First-principles data

According to GGA-PBEsol, monoclinic HfNb<sub>2</sub>MoN<sub>4</sub> (#10) (biaxially strained by +3% in the (001) plane, cell otherwise fixed) has a mean distance to the nearest neighbour of 2.246 Å, a shortest distance from Nb to its first shell of neighbours of 2.247 Å and a longest distance from Nb to its first shell of neighbours of 2.263 Å.
At the GGA-PBEsol level, orthorhombic TiTaNbN<sub>3</sub> (#44) (+2.4% [010]/[100] shear strain) shows a mean distance to the nearest neighbour of 2.134 Å, a shortest distance from Ti to its first shell of neighbours of 2.085 Å and a longest distance from Ti to its first shell of neighbours of 2.164 Å.
According to GGA-PBEsol, Mo3Ir (Pm-3n) (+2.4% biaxial strain in the (001) plane, other dimensions held) has a mean distance to the nearest neighbour of 2.572 Å, a shortest distance from Mo to its first shell of neighbours of 2.470 Å and a longest distance from Mo to its first shell of neighbours of 3.088 Å.
At the GGA-PBE level, a sheet of SnSeTe shows a mean distance to the nearest neighbour of 2.820 Å, a height between the outermost atoms of 3.602 Å, a lattice constant a of 3.973 Å, a lattice constant b of 6.954 Å and a mean distance from the Sn site to its 8 nearest neighbours of 3.126 Å.
According to DFT-LDA, monoclinic Ni<sub>4</sub>Al<sub>2</sub>BiSb (#6) (+1% [001] uniaxial strain, lateral dimensions fixed) has a mean distance to the nearest neighbour of 2.454 Å, a shortest distance from Ni to its first shell of neighbours of 2.385 Å and a longest distance from Ni to its first shell of neighbours of 3.069 Å.
At the r2SCAN meta-GGA level, a sheet of GaS shows a mean distance to the nearest neighbour of 2.342 Å, a height between the outermost atoms of 4.602 Å, a lattice constant a of 3.601 Å and a mean distance from the S site to its 3 nearest neighbours of 2.342 Å.
At the r2SCAN meta-GGA level, trigonal Ta<sub>2</sub>NbCo<sub>9</sub> (#164) (+3% [11-20] uniaxial strain, lateral dimensions fixed) shows a mean distance to the nearest neighbour of 2.546 Å, a shortest distance from Nb to its first shell of neighbours of 2.546 Å and a longest distance from Nb to its first shell of neighbours of 2.623 Å.
According to GGA-PBEsol, tetragonal PbO<sub>2</sub> (#136) (constrained to the MnO<sub>2</sub> lattice) has a mean distance to the nearest neighbour of 1.834 Å and a mean distance from the Pb site to its 6 nearest neighbours of 1.875 Å.
At the GGA-PBEsol level, monoclinic NbTi<sub>3</sub>O<sub>8</sub> (#12) (biaxially strained by +2.4% in the (001) plane, cell otherwise fixed) shows a mean distance to the nearest neighbour of 1.994 Å, a shortest distance from Nb to its first shell of neighbours of 2.006 Å and a longest distance from Nb to its first shell of neighbours of 2.033 Å.
At the GGA-PBEsol level, tetragonal CaVSi (#129) (constrained to the CaMnSi lattice) shows a mean distance to the nearest neighbour of 2.653 Å and a mean distance from the V site to its 4 nearest neighbours of 2.513 Å.
According to r2SCAN meta-GGA, orthorhombic IrMoO<sub>5</sub> (#51) (+3.6% [001]/[010] shear strain) (remark: doubtful) has a mean distance to the nearest neighbour of 1.890 Å and a shortest distance from O to its first shell of neighbours of 1.834 Å.
At the GGA-PBEsol level, SiSSe (P1) (on the lattice of GeSSe) shows a mean distance to the nearest neighbour of 2.209 Å and a mean distance from the Si site to its 4 nearest neighbours of 2.233 Å.
According to GGA-PBE, orthorhombic FeIn<sub>2</sub> (#69) (constrained to the FeSn<sub>2</sub> lattice) has a mean distance to the nearest neighbour of 2.730 Å and a mean distance from the In site to its 15 nearest neighbours of 3.207 Å.
According to r2SCAN meta-GGA, a sheet of WMoS4 (+2% uniaxial strain in its plane, at right angles to a shortest lattice vector, other dimensions held) has a mean distance to the nearest neighbour of 2.411 Å, a height between the outermost atoms of 3.093 Å, a shortest distance from S to its first shell of neighbours of 2.410 Å and a longest distance from S to its first shell of neighbours of 2.434 Å.
At the GGA-PBE level, rhombohedral ordered PbS<sub>0.5</sub>Se<sub>0.5</sub> (#166) (+3% [1-100]/[0001] shear strain) shows a mean distance to the nearest neighbour of 2.993 Å, a shortest distance from Se to its first shell of neighbours of 3.053 Å and a longest distance from Se to its first shell of neighbours of 3.116 Å.
At the GGA-PBE level, a sheet of ZrSnS<sub>2</sub>Se<sub>2</sub> (biaxial in-plane strain ε = +1.2%) shows a mean distance to the nearest neighbour of 2.648 Å, a height between the outermost atoms of 3.253 Å, a shortest distance from Zr to its first shell of neighbours of 2.617 Å and a longest distance from Zr to its first shell of neighbours of 2.712 Å.
At the GGA-PBEsol level, Li6CSe (P-6m2) (remark: doubtful) shows a mean distance to the nearest neighbour of 2.176 Å, a lattice constant a of 4.047 Å, a lattice constant c of 7.333 Å and a mean distance from the Li site to its first shell of neighbours of 2.358 Å.
At the GGA-PBEsol level, orthorhombic Ga<sub>3</sub>PSb<sub>2</sub> (#44) (constrained to the Ga<sub>3</sub>PAs<sub>2</sub> lattice) shows a mean distance to the nearest neighbour of 2.335 Å and a mean distance from the Sb site to its 4 nearest neighbours of 2.501 Å.
At the GGA-PBEsol level, hexagonal WZrRuN<sub>3</sub> (#174) (constrained to the TaZrRuN<sub>3</sub> lattice) shows a mean distance to the nearest neighbour of 2.113 Å and a mean distance from the W site to its 6 nearest neighbours of 2.115 Å.
At the r2SCAN meta-GGA level, rhombohedral PdAl (#166) (constrained to the AuAl lattice) shows a mean distance to the nearest neighbour of 2.698 Å and a mean distance from the Pd site to its 6 nearest neighbours of 2.698 Å.
According to GGA-PBE, NaTmO2 (I41/amd) (+3% biaxial strain in the (001) plane, other dimensions held) has a mean distance to the nearest neighbour of 2.306 Å, a shortest distance from Tm to its first shell of neighbours of 2.281 Å and a longest distance from Tm to its first shell of neighbours of 2.379 Å.
According to GGA-PBE, RuIr2NiSi8 (Cm) (on the lattice of RuCo2NiSi8) has a mean distance to the nearest neighbour of 2.313 Å and a mean distance from the Ir site to its 8 nearest neighbours of 2.399 Å.
According to GGA-PBE, Ni2GeSi (Pmc21) (+4.5% shear strain between [010] and [001]) has a mean distance to the nearest neighbour of 2.314 Å, a shortest distance from Si to its first shell of neighbours of 2.262 Å and a longest distance from Si to its first shell of neighbours of 2.807 Å.
At the GGA-PBEsol level, cubic SrCoO<sub>3</sub> (biaxially strained by +2% in the (111) plane, cell otherwise fixed) shows a mean distance to the nearest neighbour of 2.072 Å, a shortest distance from Co to its first shell of neighbours of 1.917 Å and a longest distance from Co to its first shell of neighbours of 1.917 Å.